compound & case & method & remark & shortest F-Ga bond length between adsorbate and surface [Å] \\
\hline
atomic F adsorbed on bare β-Ga2O3(010) & coverage 0.73 per nm² & r²SCAN+rVV10 & the gap nearly closes, so it's sensitive to the cell and method; the surface is metastable, as it has a lower form & 1.93 \\